Simulation summary

Compound, Case, Method, Remark, Nuclear quadrupole coupling constant C_Q of ¹⁷O [MHz]
melt-quenched amorphous InGaZnO4 (quench rate 3 K/ps), "O atom (bonded to 2 In, 1 Ga and 1 Zn at 1.86 to 2.42 Å), undefected host, quenched structure no. 3", r²SCAN with semicore states, such values missed their lab check; a learned potential made the glass, 5.19